{"compound": "α-In2Se3-structured Ga2S3 single layer", "system": "at -2% biaxial strain, in a form with sixfold metals and the middle anion moved along a lattice vector, on the polar form's lattice", "method": "r²SCAN+rVV10", "remark": "not checked against measurements", "energy difference ΔE with respect to the polar phase [meV per 5-atom cell]": 124.59}
{"compound": "α-In2Se3-structured Ga2Se3 single layer", "system": "at -2% biaxial strain, in a form with sixfold metals and the middle anion centred (AbCaB), on the polar form's lattice", "method": "GGA-PBEsol", "remark": "not checked against measurements; the gap closes away from the polar form, so it's sensitive to the k-mesh", "energy difference ΔE with respect to the polar phase [meV per 5-atom cell]": 262.75}
{"compound": "1L α-In2Se3", "system": "in a form with sixfold metals and the middle anion moved towards a lower metal, on its own relaxed lattice", "method": "GGA-PBEsol", "remark": "not checked against measurements", "energy difference ΔE with respect to the polar phase [meV per 5-atom cell]": -23.36}
{"compound": "α-In2Se3-structured In2S3 single layer", "system": "at -4% biaxial strain, in a form with sixfold metals and the middle anion centred (AbCaB), on the polar form's lattice", "method": "GGA-PBEsol", "remark": "not checked against measurements", "energy difference ΔE with respect to the polar phase [meV per 5-atom cell]": -131.13}